Simulation summary

[DFT-HSE06] Si, B_{Si}–Si_{i} complex, charge 0, spin 1/2, about Cs symmetry, nucleus: Si with 1 B at 1.98 Å and 3 Si at 2.36 to 2.53 Å, part of the defect, 1.98 Å from the atom with the most spin (remark: this charge is never the stable one; the isotropic part lacks core polarization): eigenvalue of A(²⁹Si) closest to zero = -15.8 MHz, middle principal silicon-29 HFC value by magnitude = -18.4 MHz, silicon-29 hyperfine interaction along the principal axis of strongest coupling = -52.6 MHz